formula	space group	functional	shear modulus of elasticity [GPa]	E [GPa]
Zr2Si3	Pmma	r2SCAN	101	244
In3BO6	Pnma	r2SCAN	67	177
Ba2Ru2Cu4P5	P4/mmm	r2SCAN	45	116
Hf6W3Mo2Re6Zn	C2	r2SCAN	83	223
VF4	P21/c	r2SCAN+rVV10	24	56
LiCuO2	C2/m	r2SCAN	49	124
Nb10O23	C2/m	r2SCAN	60	162
MnC2H3PO6·2H2O	P21/c	r2SCAN+U+rVV10	22	56
YNb3Se6	P6322	r2SCAN	48	119
LiBeB5As	Cmce	r2SCAN+rVV10	116	272
CuAl3O6	P-1	r2SCAN	145	363
Al2NbN4H2	P63/mmc	r2SCAN	52	127